DFT results

Ga2InPt3 (space group No. 191) by GGA-PBEsol -> density ρ 12.83 g/cm3, energy relative to competing phases 48 meV/atom, N(E_F) 0.29 per eV per atom
In2Y7CN4 (space group No. 164) by r²SCAN -> density ρ 5.81 g/cm3, energy relative to competing phases 57 meV/atom, E_coh per atom 5.65 eV/atom, N(E_F) 0.18 per eV per atom
NbCoSn (space group F-43m) by r²SCAN -> density ρ 8.62 g/cm3, energy relative to competing phases -157 meV/atom, E_coh per atom 5.11 eV/atom [expt.: density 8.54 g/cm³ (MgAgAs type, X-ray density)]
Ta4BaO8 (space group No. 187) by r²SCAN -> density ρ 8.16 g/cm3, E_coh per atom 7.17 eV/atom, N(E_F) 0.295 per eV per atom
Al4Ir3Os (space group No. 166) by r²SCAN -> density ρ 13.58 g/cm3, energy relative to competing phases -12 meV/atom, E_coh per atom 6.43 eV/atom, N(E_F) 0.13 per eV per atom
ZnLiKSbP (space group No. 129) by rev-vdW-DF2 -> density ρ 4.03 g/cm3, energy relative to competing phases 73 meV/atom, N(E_F) 0.14 per eV per atom
Bi2Pb12Se15 (space group No. 87) by r²SCAN+rVV10 -> density ρ 7.94 g/cm3, energy relative to competing phases 19 meV/atom, E_coh per atom 3.47 eV/atom
OsTi6Te2 (space group No. 189) by r²SCAN+rVV10 -> density ρ 7.60 g/cm3, energy relative to competing phases 109 meV/atom, E_coh per atom 5.24 eV/atom, N(E_F) 0.85 per eV per atom
SnNiMg (space group No. 216) by r²SCAN+rVV10 -> density ρ 6.07 g/cm3, energy relative to competing phases 28 meV/atom, E_coh per atom 3.63 eV/atom, N(E_F) 0.50 per eV per atom
NbNa4O4 (space group No. 121) by r²SCAN -> density ρ 2.81 g/cm3, energy relative to competing phases 229 meV/atom, E_coh per atom 4.39 eV/atom, N(E_F) 0.17 per eV per atom
SnSc4Sb3 (space group No. 221) by r²SCAN+rVV10 -> density ρ 5.47 g/cm3, energy relative to competing phases 73 meV/atom, E_coh per atom 4.55 eV/atom, N(E_F) 0.28 per eV per atom
Al2Cr3Ge4 (space group No. 43) by r²SCAN -> density ρ 6.38 g/cm3, energy relative to competing phases 140 meV/atom, E_coh per atom 3.65 eV/atom, N(E_F) 0.32 per eV per atom
Au3Nd3As4 (space group No. 220) by r²SCAN -> density ρ 9.63 g/cm3, energy relative to competing phases 90 meV/atom
Sn4Pt4HfLu3 (space group No. 189) by r²SCAN -> density ρ 13.17 g/cm3, energy relative to competing phases 51 meV/atom, E_coh per atom 5.66 eV/atom, N(E_F) 0.16 per eV per atom
In5Tl6AuCs8 (space group No. 176) by r²SCAN+rVV10 -> density ρ 5.97 g/cm3, energy relative to competing phases -1 meV/atom, E_coh per atom 2.15 eV/atom
monoclinic TiO (space group C2/m) by r²SCAN+U -> density ρ 4.77 g/cm3 [expt.: density 4.93 g/cm³ (α, monoclinic, theoretical density)]